Simulation summary

GGA-PBEsol gives orthorhombic SiGe [Pmma, No. 51] an average volume per atom of 21.4 A^3/atom.

EAM (force field) gives D022 titanium trialuminide (-2.4% axial strain in the [110] direction) (remark: doubtful: it relaxed to a cell whose proportions differ from the given one's by over 8%) an average volume per atom of 17.0 A^3/atom.